First-principles data

ordered In0.4Al0.6P (I-4m2, No. 119) (in the unit cell of In2Al3As5) was studied in r²SCAN0, where its theoretical minimum direct band gap equals 2.972 eV.